| Compound | Space group | Case | Method | Result |
|---|---|---|---|---|
| Ca2Zn2In | No. 71 | - | rVV10 | density of electronic states g(E) within roughly 0.2 eV on either side of the Fermi level 0.516 states/eV per atom |
| MgCdSSe | R3m | -2.25% biaxial strain in the (0001) plane, other dimensions held | PBEsol+D3 | elastic strain energy 11.57 meV atom⁻¹; average in-plane normal stress (+ tensile, − compressive) -3.318 GPa |
| Pb2S3 | No. 166 | in the unit cell of Sn2S3 | LDA | calculated bandgap energy 0.00 eV |
| SrO4 | C2/c | - | r²SCAN | softest optical mode frequency at q = 0 (negative if unstable) 63.82 cm^-1 |
| Pb2GeSiTe8 | C2/m | - | r²SCAN | density of electronic states g(E) within roughly 0.4 eV on either side of the Fermi level 0.319 states/eV per atom |
| CaGaH5 | P21 | +2% biaxial strain in the (001) plane | SevenNet-l3i5 (machine-learned potential) | average in-plane normal stress (+ tensile, − compressive) 1.034 GPa |
| NbSi4GeC4 | No. 8 | - | r²SCAN+SOC | density of electronic states g(E) within roughly 0.2 eV on either side of the Fermi level 0.256 states/eV per atom |
| In2Al2PAs3 | P-4m2 | -1% biaxial strain in the (110) plane | HSE06 | calculated minimum direct energy gap 1.683 eV; elastic strain energy 1.641 meV atom⁻¹; average in-plane normal stress (+ tensile, − compressive) -1.067 GPa |
| NbO | No. 221 | at 2.5 gigapascals | r²SCAN | density of electronic states g(E) within roughly 0.2 eV on either side of the Fermi level 0.337 states/eV per atom; direction-averaged Drude plasma frequency 5.407 eV; ρ_0λ averaged over transport directions 11.18 10⁻¹⁶ Ω m² |
| Ga7AlS8 | No. 156 | uniaxially strained by -0.5% along [11-20] | r²SCAN+D3(BJ) | volume 21.5 Å³/atom |
| K4CdBi2 | No. 166 | - | PET-OMat-S (machine-learned potential) | E_f -0.36 eV atom⁻¹ |
| Cu2Al3 | No. 164 | - | EAM (force field) | max. Γ phonon freq. (computed cell) 301.5 cm^-1 |
| CaZn2S2Te | P3m1 | - | r²SCAN | mass density 3.818 g/cm^3; mean nearest-neighbour (NN) spacing 2.483 angstrom; a 4.185 angstrom; unit-cell parameter c 10.39 angstrom; average Ca-site bond length (4 nearest neighbors) 2.671 angstrom |
| Ni2Al | No. 36 | - | PET-MAD-S 1.6 (machine-learned potential) | softest optical mode frequency at q = 0 (negative if unstable) 86.03 cm^-1 |
| K3F2Br | No. 71 | +4.5% strain along the [100] axis, no transverse cell relaxation | HSE06 | calculated bandgap energy 5.71 eV |
| KNaBa2Br6 | No. 146 | biaxially strained by -1.5% in the (0001) plane | optPBE-vdW | volume 39.5 Å³/atom |
| Ca2La2Ir | No. 123 | - | PBEsol | bulk modulus B_0 43 GPa |
| MgZn3S2Se2 | No. 160 | uniaxially strained by -0.5% along [0001] | r²SCAN | strain averaged over the two transverse directions 0.128 % |
| SrGaAlTe4 | No. 125 | - | MS1 | E_f -0.86 eV atom⁻¹ |
| Sc4PdNi2Cu | No. 166 | - | PBEsol | softest optical mode frequency at q = 0 (negative if unstable) 75.36 cm^-1 |
| cubic Ca2Si | - | uniaxially strained by +4.5% along [001] | LDA | volume 29.6 Å³/atom |
| MgPb2SnSe4 | No. 12 | at 1 gigapascals | HSE06 | largest Pb–ligand distance in the first coordination shell 3.184 angstrom; volume strain ε_V -1.834 % |
| A15 Mo3Sn | Pm-3n | - | PBEsol | volume 16.2 Å³/atom |
| MnNi3Ga2 | No. 164 | (0001) in-plane biaxial strain of +1.5%, no out-of-plane cell relaxation | PBEsol | softest optical mode frequency at q = 0 (negative if unstable) 90.26 cm^-1 |